Simulation summary

compound	space group	method	calculated band gap [eV]
CaPbTi2O6	Pmc21	G0W0 with spin-orbit coupling	3.79